* a-InGaZnO₄ obtained at a quenching rate of 270 K ps⁻¹, O atom (bonded to 1 In and 3 Zn; 2.79 Å from the defect) at interstitial H (charge -1; as a hydroxyl; nearest metals Zn at 2.2 Å, Zn at 2.3 Å, In at 2.5 Å, In at 2.6 Å and In at 2.7 Å): r2SCAN (remark: not checked against measurements; a learned potential made the glass; metals trap two of the electrons, and in HSE06 such forms are almost never as stable as charge +1; includes a lasting rearrangement of the glass; without the cell's charged background, about 0.2 eV higher per unit of positive charge; with the core hole its sign may differ) initial-state O 1s binding-energy shift (relative to its element's mean in the defect-free film) -0.01 eV, initial-state O 1s binding-energy shift (relative to the same atom without the defect) 0.04 eV